When the reaction Cl* + Si3H8 → H* + SiH(SiH3)2Cl on silicon (100) surface, 2×1 dimer reconstruction, with one chlorine atom on each dimer atom (slab cell with a surface area of 1.18 nm²) is calculated with HSE06-D3(BJ)//r²SCAN+rVV10 (remark: not checked against measurements), the reaction energy before product desorption, relative to the separated reactants is -0.48 eV, the ΔE, separated reactants → separated products is 0.06 eV and the reaction energy for desorption of the gaseous product is 0.54 eV.
We ran rev-vdW-DF2//r²SCAN+rVV10 on the reaction [C4H9S]* + MoCl5 → Cl* + [C4H9S]MoCl4 at a full inhibitor layer of butanethiol (bound by BuSH → C4H9S* + H*; 4.4 per nm²) on clean (010) surface of orthorhombic NiSi (Pnma, b < a and b < c) (slab cell with a surface area of 1.13 nm²) (remark: not checked against measurements; other bonds change too; the slab has a lower form) and found that its reaction energy before product desorption, relative to the separated reactants is -1.02 eV and its ΔE, separated reactants → separated products is 0.21 eV.
When the reaction C4H7O* + H2O → butanal + OH* at a full inhibitor layer of butanal (bound by butanal → C4H7O* + H*; 3.8 per nm²) on clean C54-TiSi2(001) surface (slab cell with a surface area of 1.57 nm²) is calculated with RPBE//r²SCAN+rVV10 (remark: r2SCAN+rVV10 missed its lab check on layers' densities and losses; the slab has a lower form), the reaction energy before product desorption, relative to the separated reactants is -0.77 eV, the ΔE, separated reactants → separated products is -0.88 eV and the reaction energy for desorption of the gaseous product is -0.11 eV.
When the reaction MoCl5 → MoCl4* + Cl* at a full inhibitor layer of acetone (bound by acetone → C3H5O* + ½ H2; 3.4 per nm²), less one molecule per cell, on clean TiN (100) facet (slab cell with a surface area of 1.78 nm²) is calculated with optB88-vdW//r²SCAN+rVV10 (remark: not checked against measurements), the reaction energy before product desorption, relative to the separated reactants is -3.12 eV.
We ran optB88-vdW//r²SCAN+rVV10 on the reaction MoCl5 → MoCl4* + Cl* at a full inhibitor layer of (3-aminopropyl)triethoxysilane (bound by APTES → SiC7H18NO2* + C2H5O*; 1.3 per nm²), less one molecule per cell, on clean tungsten (110) surface (slab cell with a surface area of 1.48 nm²) (remark: not checked against measurements; other bonds change too) and found that its reaction energy before product desorption, relative to the separated reactants is -6.81 eV.
When the reaction [C4H9S]* + Hf(NMe2)4 → NMe2* + [C4H9S]Hf(NMe2)3 (Hf(NMe2)4 = tetrakis(dimethylamido)hafnium) at a full inhibitor layer of butanethiol (bound by BuSH → C4H9S* + H*; 0.8 per nm²) on bare amorphous HfO2 (1.19 nm² cell) is calculated with r²SCAN+rVV10 (remark: not checked against measurements; in the adsorbed product the ligand only bridges to the surface; one patch of a glass that a learned potential made), the reaction energy before product desorption, relative to the separated reactants is -1.26 eV.
When the reaction HfCl4 → HfCl3* + Cl* at a full inhibitor layer of CF3C2H4SH (bound by CF3C2H4SH → C3H4SF3* + ½ H2; 6.1 per nm²) on bare Cu(111) (1.48 nm² cell) is calculated with rev-vdW-DF2//r²SCAN+rVV10 (remark: not checked against measurements; a surface atom is drawn up, over an unknown barrier), the reaction energy before product desorption, relative to the separated reactants is 2.75 eV.
We ran r²SCAN+rVV10 on the reaction [C6H5N]H* + Ru(EtCp)2 → [C6H5N]Ru(EtCp)* + EtCpH (Ru(EtCp)2 = bis(ethylcyclopentadienyl)ruthenium) at a full inhibitor layer of aniline (bound by aniline → C6H6N* + H*; 2.7 per nm²) on Al2O3 (amorphous, bare surface) (slab cell with a surface area of 1.11 nm²) (remark: not checked against measurements; one patch of a glass that a learned potential made) and found that its reaction energy before product desorption, relative to the separated reactants is 1.21 eV.
When the reaction HfCl4 → HfCl4* (between the inhibitors) at a full inhibitor layer of (dimethylamino)dimethyl(octyl)silane (bound by SiMe2(nOct)(NMe2) → SiC12H28N* + ½ H2; 1.9 per nm²), less one molecule per cell, on clean ruthenium (0001) surface (slab cell with a surface area of 1.57 nm²) is calculated with r²SCAN+rVV10 (remark: not checked against measurements; the inhibitors move aside, over an unknown barrier; the reference layer relaxed to a lower form), the reaction energy before product desorption, relative to the separated reactants is -3.06 eV.
When the reaction [C2H3O2]* + RuCpEt(CO)2 → [C2H3O2]Ru(C5H5)Et(CO)* + CO (RuCpEt(CO)2 = dicarbonyl(cyclopentadienyl)(ethyl)ruthenium) at a full inhibitor layer of acetic acid (bound by AcOH + OH* → C2H3O2* + H2O; 3.4 per nm²) on a-SiO2 with a surface OH coverage of 4.1 per nm² (slab cell with a surface area of 1.45 nm²) is calculated with ωB97M-V//r²SCAN+rVV10 (remark: not checked against measurements; one patch of a glass that a learned potential made; the slab has a lower form), the reaction energy before product desorption, relative to the separated reactants is 0.63 eV and the ΔE, separated reactants → separated products is 0.85 eV.
When the reaction Hf(NMe2)4 → Hf(NMe2)3* + NMe2* (Hf(NMe2)4 = tetrakis(dimethylamido)hafnium) at a full inhibitor layer of butanethiol (bound by BuSH → C4H9S* + H*; 3.6 per nm²), less one molecule per cell, on bare CoSi2(111), ending in a Si-Co-Si trilayer (1.10 nm² cell) is calculated with optB88-vdW//r²SCAN+rVV10 (remark: not checked against measurements), the reaction energy before product desorption, relative to the separated reactants is 0.23 eV.
When the reaction HfCl4 → HfCl3* + Cl* on Ge(100)-(2×1), with one H on each dimer atom (1.28 nm² cell) is calculated with r²SCAN+rVV10 (remark: not checked against measurements), the reaction energy before product desorption, relative to the separated reactants is 0.70 eV.
We ran optB88-vdW//r²SCAN+rVV10 on the reaction [C2H5O]* + MoCl5 → Cl* + [C2H5O]MoCl4 at a full inhibitor layer of ethanol (bound by EtOH + OH* → C2H5O* + H2O; 4.5 per nm²), less one molecule per cell, on m-ZrO2(-111) hydroxylated with 4.5 bridging OH nm⁻² (slab cell with a surface area of 1.33 nm²) (remark: not checked against measurements) and found that its ΔE, separated reactants → separated products is -0.69 eV.
We ran optB88-vdW//r²SCAN+rVV10 on the reaction [C4H9S]* + MoO2Cl2 → Cl* + [C4H9S]MoO2Cl at a full inhibitor layer of butanethiol (bound by BuSH → C4H9S* + ½ H2; 5.7 per nm²) on clean iridium (111) surface (slab cell with a surface area of 1.59 nm²) (remark: not checked against measurements) and found that its ΔE, separated reactants → separated products is 2.56 eV.
When the reaction SiMe3(NMe2) → C5H14NSi* + H* (by C-H scission; SiMe3(NMe2) = (dimethylamino)trimethylsilane) on clean tantalum (110) surface (slab cell with a surface area of 1.23 nm²) is calculated with r²SCAN+rVV10 (remark: not checked against measurements), the ΔE_rxn (separated reactants → adsorbed products, surface annealed) is -2.93 eV.
We ran rev-vdW-DF2//r²SCAN+rVV10 on the reaction MoCl5 → MoCl4* + Cl* at a full inhibitor layer of pyridine (bound by pyridine → C5H4N* + H*; 2.0 per nm²), less one molecule per cell, on OH-terminated a-MoO3 (4.1 OH/nm²) as a model for molybdenum native oxide (slab cell with a surface area of 1.46 nm²) (remark: not checked against measurements; in the adsorbed product the ligand only bridges to the surface; one patch of a glass that a learned potential made) and found that its reaction energy before product desorption, relative to the separated reactants is -1.31 eV.